{"compound": "amorphous indium gallium zinc oxide with an atomic ratio of In:Ga:Zn = 1:2:1", "system": "O atom (bonded to 1 In and 2 Ga; 3.23 Å from the defect) at an O vacancy holding one H (charge +1; as H on metal; the missing O was bonded to 1 In, 1 Ga and 1 Zn; nearest metals Ga at 1.8 Å, Zn at 2.3 Å, In at 2.6 Å, Ga at 3.2 Å and Zn at 3.3 Å)", "method": "LAK on r2SCAN geometries", "remark": "such values missed their lab check; a learned potential made the glass", "¹⁷O quadrupole coupling constant (C_Q) [MHz]": 5.70}